DFT results

HSE06 gives a Ce-on-Hf substitution (CeHf) in ferroelectric orthorhombic HfO2 a nearest-neighbour Ce–O distance, charge state 0 of 2.10 Å, a Ce off-site displacement, q = 0 of 0.10 Å, a nearest-neighbour Ce–O distance, charge state -1 of 2.20 Å and a Ce off-site displacement, q = -1 of 0.12 Å. DD-RSH-CAM gives a Ce-on-Zr substitution (CeZr) in monoclinic ZrO2 (P21/c, no. 14) (remark: this charge state isn't settled) a nearest-neighbour Ce–O distance, charge state +2 of 2.13 Å and a Ce off-site displacement, q = +2 of 0.22 Å.